r²SCAN+rVV10 gives the reaction Pb (adatom) + Sb (top layer) → Pb (top layer) + Sb (adatom) (incorporation of an adatom) on clean Si(001)-(2×1) surface with Sb as the topmost atomic layer (lateral cell area of 2.36 nm²) (remark: not checked against measurements; includes a rearrangement of the surface) an E<sub>inc</sub> (negative = favorable) of 0.91 eV.